Calculated properties

Crystal, Symmetry, Case, Theory, Remark, Result
tantalum cobalt iridium germanide Ta4Co3IrGe4, Pm, -, PET-OMat-S (machine-learned potential), -, V/N 15 Å³/atom
NbRhPtCu intermetallic, I-4m2, -, OFR2, -, D(E) averaged from about 0.4 eV below to about 0.4 eV above EF 0.431 states/eV per atom
In2Ga2PAs3, P-4m2, "neutral P-on-In antisite, 32-atom cell", hybrid DFT (HSE06), -, calculated largest energy gap near the Fermi level 0.203 eV; calculated energy gap between occupied and unoccupied states 0.203 eV
CaSc2Zr3N6, P-1, "neutral H interstitial, 36-atom cell, from the pure elements", MACE-MPA-0 (machine-learned potential), -, E_form 1.0 eV
TiRh5Ga4 intermetallic, P4/mmm, "(110)-oriented surface, 8.3 Å film", DFT (r2SCAN), -, surface energy 1.6 J/m2
A15 trimolybdenum silicide, Pm-3n, "substitutional titanium on the silicon site, 1 in 8", r2SCAN+D3(BJ)-ATM+SOC, -, energy of substitution 1.3 eV
WReSe4, Pmmn, "sheet, 2 layers", rVV10, -, vacuum work function 4.3 eV
half-Heusler TaCoSn, F-43m, "substitutional hafnium on the tantalum site, 1 in 8", SOGGA, doubtful: it includes the strain energy of another functional's geometry, energy of substitution -0.2 eV